compound, system, method, remark, shift of the vacuum level from the unmodified surface (against the potential deep in the slab) [eV]
"initially bare Ge(100), with buckled dimers (p(2×2)), after adsorbing 9.4 S per nm²", 1.28 nm² cell, HSE06//r2SCAN+rVV10, "a rebuilt layer, which a real surface needn't reach; r2SCAN+rVV10 missed its lab check on level shifts", 1.42